Calculations on Lu1 N1 O2 Zr1 [Imma] with r²SCAN yield a formation enthalpy of -2.92 eV/atom. With rVV10, we obtain for C3H9IPb [P2_1/m] a frequency of the lowest Γ-point optical mode (negative values denote imaginary frequencies) of -67.67 cm⁻¹. Calculations on M'-type lutetium tantalate (+1% biaxial strain in the (100) plane) with HSE yield a calculated E_gap of 5.73 eV. With GAM, we obtain for IGZO (InGaZnO4) [R3m] an effective mass of electrons of 0.19 m_e. In experiments on InGaZnO4 (amorphous), the electron mass is 0.34 m_e. With r²SCAN, we obtain for Au7 Ir1 [Fm-3m] a cell volume per atom of 17.1 Å³/atom. Calculations on Al5 Mn2 Sc1 [I4/mmm] (+0.8% biaxial strain in the (001) plane) with TM yield an electronic density of states near the Fermi level (within about 0.4 eV) of 0.444 states/eV per atom and a max. atomic spin moment ms of 2.554 μB. With r2SCANh, we obtain for Cd1 Hg3 Se8 Zn4 [P3m1] (on the lattice of CdHg3Zn4S8) a calculated E_gap of 0.96 eV. With GGA-PBEsol, we obtain for Ca1 P2 Sn1 Sr1 [Cmc2_1] (on the lattice of SrCaZnP2) a calculated E_gap of 0.00 eV. With HSE, we obtain for Ba2 Bi2 Zn1 [Ibam] (+1.2% uniaxial strain along [010]) a calculated minimum direct energy gap of 0.848 eV, a ΔE vs. the undeformed cell of 0.837 meV/atom and a uniaxial stress (+ tensile, − compressive) of 0.645 GPa. Calculations on iridium oxide (IrO2) [P4_2/mnm] with SevenNet-l3i5 (machine-learned potential) yield a formation enthalpy of -0.78 eV/atom. When it is measured, the formation enthalpy is -57.4 kcal/mol, or -0.83 eV/atom (298 K). Calculations on Ag1 Au3 Pd4 Ta4 [C2] (on the lattice of V4Pd4AgAu3) with r²SCAN yield an electronic density of states near the Fermi level (within about 0.4 eV) of 0.399 states/eV per atom. With GGA-PBEsol, we obtain for Co2 V1 [Immm] (on the lattice of VPt2) (remark: doubtful) an electronic density of states near the Fermi level (within about 0.2 eV) of 1.678 states/eV per atom, an average electron speed at the Fermi level of 2.115 10⁵ m/s, a spin polarization around the Fermi energy of -41.95 %, a G_VRH of 38.64 GPa, a Young's modulus (Voigt–Reuss–Hill average) of 90.15 GPa and a max. atomic spin moment ms of 1.464 μB.